Simulation summary

the potassium thallium selenide KTlSe2 (I4/mcm) was studied in r²SCAN+rVV10, where its volume equals 28.5 A^3/atom.